Calculated properties

Q: What does DFT (PBEsol) give for monoclinic BrCa$_2$Cl$_2$O$_2$ (C2/m) (remark: doubtful: the cell and its end members may not have kept one structure)?
A: The energy of mixing from Ca2O2Cl3 and Ca2O2Br3 in the C2/m structure is -21.20 meV/atom.